When the elementary step SiH2F* + * → SiHF* + H* on Mo3Si(110) with Si termination is calculated with RPBE//rev-vdW-DF2 (remark: not checked against measurements), the reaction energy relative to isolated adsorbed species, without coadsorbate interactions is 0.20 eV.

When the reaction BBr* + H* → HBr* + B* on Mo(110) is calculated with r²SCAN+rVV10//rev-vdW-DF2 (remark: not checked against measurements), the reaction energy relative to isolated adsorbed species, without coadsorbate interactions is 1.76 eV.

We ran rev-vdW-DF2//r²SCAN+rVV10 on the reaction O-MoCl2(OH)2* + H2O → O-MoCl(OH)3* + HCl (co-reactant's ligand exchange; following O-H* + MoCl5 → O-MoCl4* + HCl and then O-MoCl4* + H2O → O-MoCl3(OH)* + HCl and then O-MoCl3(OH)* + H2O → O-MoCl2(OH)2* + HCl; the grafted Mo is bonded to one O of the surface) on α-cristobalite SiO2(101) with 4.9 single Si-OH groups per nm² (1.63 nm² slab cell) (remark: not checked against measurements; other bonds change too) and found that its overall reaction energy, from separated reactants to separated products is 0.19 eV, its reaction energy from separated reactants to adsorbed products, before desorption is -0.20 eV and its E_des (product) is 0.40 eV.

We ran rev-vdW-DF2 on the HF* + O* -> OH* + F* step on the Ru(0001) slab (remark: not checked against measurements) and found that its reaction energy relative to isolated adsorbed species, without coadsorbate interactions is -0.06 eV.